Simulation summary

With DFT-PBEsol, we obtain for WVSi2 (P-6m2) (remark: doubtful: two programs disagree under PBEsol) a phonon-limited basal-plane resistivity at 300 K of 20.12 μΩ·cm and an electron-phonon coupling strength λ of 0.376.
Calculations on Rb2PdF2IBr (Pm) with HLE16 (remark: doubtful) yield an orientationally averaged electronic relative permittivity ε_r,∞ of 2.890 and a directionally averaged long-wavelength refractive index of 1.700.
Calculations on ordered WGe0.25Si1.75 (Pmm2) with DFT-r2SCAN yield a V/N of 14 Å3/atom.
With DFT-r2SCAN, we obtain for Ag3Cd2BiO6 (C2/m) (remark: without LO-TO splitting) a highest optical phonon frequency at Γ of 579 1/cm.